First-principles data

Cl at an asymmetric GB (misorientation angle 70°, planes (10 -6 -4 1)/(8 -6 -2 -9)) in Ru (hcp), lowest-energy structure located, 7.94 solutes per nm² by LAK + Landauer transport (remark: the same calculation in r2SCAN missed its lab check on pure metals' clean boundaries; the solute changed the boundary's structure; a lower structure may exist; without spin, though a magnetic state lies lower) => solute-induced increase in specific grain boundary resistance 0.6 fΩ m², Sharvin-corrected specific resistance 1.37 fΩ m², ⟨R⟩ for electrons impinging from the (10 -6 -4 1) grain 66.3 %, ⟨R⟩ for electrons impinging from the (8 -6 -2 -9) grain 70.3 %, Landauer conductance per unit cross-sectional area 0.5004 ×10¹⁵ S/m²
Ti(CH3)2Cp2 adsorbed on Si-terminated C54-TiSi2(111) by r2SCAN+rVV10//rev-vdW-DF2 (remark: the same calculation in rev-vdW-DF2 missed its lab check on binding energies) => ΔG of adsorption at 200 °C and a pressure of 10 Pa, harmonic adsorbate model 0.63 eV, ΔG of adsorption at 300 °C and a pressure of 10 Pa, harmonic adsorbate model 0.89 eV, ΔG of adsorption at 400 °C and a pressure of 10 Pa, harmonic adsorbate model 1.16 eV
rhombohedral LaAlO3 (No. 167), chlorine diffusing interstitially, path: the lowest for long-range travel, charge +1 by r2SCAN (remark: rough, as the host's stress is far from linear; a rival form or path lies close; depends on the cell's size; it may have changed its form; not checked against measurements) => Em under [100] uniaxial stress at +1% strain (most favourable orientation) 1.900 eV
α-Al2O3 (No. 167), substitutional ruthenium on the aluminum site, spin-polarized, total moment 2 μB at charge state -3 and 1 μB at charge state -4, not the lowest-energy structure but a metastable one at charge state -3 by HSE06 (remark: one charge is never the lowest (negative U); an unsure charge correction; from an extrapolated curve; such values missed their lab check) => relaxation energy in charge state -4, from the equilibrium geometry of charge state -3 2.53 eV
MFM capacitor at V = 0 (film: Pca21 Hf0.5Zr0.5O2 (001), both electrodes: TaN (111) with Ta termination), 8 cation planes thick, ordered alloy, rock-salt TaN strained to fit the film, abrupt single-domain model, polarization counted from cubic fluorite, polarized from bottom to top, with one O moved from the film's outermost layer into the electrode at the top interface, one per 79 Å², neutral cell by RPBE on r2SCAN+rVV10 geometries (remark: not checked against measurements; an electrode reconstructed; the vacancy moved or changed its form; the defect is spread over several sites; an unfinished lab check has two electrodes in the wrong order) => E(O moved into electrode) − E(O on its original site) 1.30 eV
diamond cubic Si, substitutional indium, charge -1, atom: Si with 3 Si at 2.33 Å and 1 In at 2.52 Å, 2.5 Å from the defect by PBEsol ΔSCF on r2SCAN geometries (remark: such values missed their lab check; one k-point can split like atoms by about 0.3 eV; the frozen core may make Si's shifts 10 to 20% too large) => ΔBE(Si 2p) vs. defect-free bulk -0.75 eV
α-quartz GeO2 (No. 152), substitutional nitrogen on the oxygen site, charge +1, spin 1, about C1 symmetry, nucleus: O with 2 Ge at 1.75 Å, 3.05 Å from the atom with the most spin by HSE06 (remark: a lower, rearranged state exists) => smallest-magnitude principal value of the ¹⁷O hyperfine tensor -2.56 MHz, ¹⁷O principal hyperfine coupling constant (middle by magnitude) -2.66 MHz, principal component of A(¹⁷O) with the largest absolute value -6.52 MHz, core-polarization contribution to the ¹⁷O isotropic hyperfine coupling constant 0.82 MHz
Mg at the Σ13 (431)[-111] STGB in bcc Mo, Γ = 1/1.01 atoms/nm² by r2SCAN (remark: only its sign was checked against measurements) => change in Griffith work of interfacial separation per solute atom (Rice-Wang, negative if embrittling), solute at the energetically preferred site on either fracture surface -1.36 eV, W_sep(segregated) − W_sep(clean), solute at the lowest-energy site on either fracture surface -0.22 J m-2
HfAu (No. 129), r2SCAN-optimized geometry by r2SCAN + SOC + Boltzmann transport with a constant relaxation time (remark: the same calculation in r2SCAN missed its lab check on Hall coefficients for a constant mean free path; a component's sign depends on the scattering that is assumed) => ordinary Hall coefficient for B ∥ a and ωcτ ≪ 1 at 295 K (RH < 0 for electrons) -0.495 ×10⁻¹⁰ m³/C, ordinary weak-field Hall coefficient at 295 K with the field along the c axis (negative for electron-like carriers) 2.01 ×10⁻¹⁰ m³/C, ordinary ⟨RH⟩ (295 K, B → 0, orientation average) 0.339 ×10⁻¹⁰ m³/C
oxygen vacancy with 2 incorporated hydrogen atoms near the interface of amorphous Al2O3 on amorphous InGa3Zn2O8, at a depth of 0.3 Å in amorphous InGa3Zn2O8 from interface 1 by r2SCAN (remark: one site in one model; the glass itself may hold the carrier; the passivant doesn't stay bonded at the defect; a nearby site is lower; a lower state of another sort isn't counted; includes a wider rearrangement of the stack; an unsure charge correction; its depth differs with its charge; the same calculation in HSE06 missed its lab check) => Fermi level above the amorphous InGa3Zn2O8 VBM at which charge states +4 and +2 have equal formation energy 1.18 eV
polar orthorhombic (Pca21) HfO2 with Sr on 3.12% of the cation sites and compensating vacancies on 1.56% of the O sites, (001) film at +3% biaxial strain, one quasi-random Hf31SrO63 cell, single domain, axis 1 the long one and 3 along the polarization as counted from fluorite by PBEsol (remark: not checked against measurements) => d33,eff of a clamped film along the film normal -12.01 pm/V
HfZrO4 (P-1), B on O's site, an ordered alloy, on the 2i site with 1 Hf + 2 Zr + 1 O neighbours at a mean 2.20 Å by HSE06 (remark: the host's gap may be too narrow) => (3+/+) defect level above the top of the valence band 3.69 eV, (3+/+) defect level below the bottom of the conduction band 1.76 eV, (+/−) defect level above the top of the valence band 4.56 eV, (+/−) defect level below the bottom of the conduction band 0.89 eV, (−/3−) defect level above the top of the valence band 4.72 eV, (−/3−) defect level below the bottom of the conduction band 0.73 eV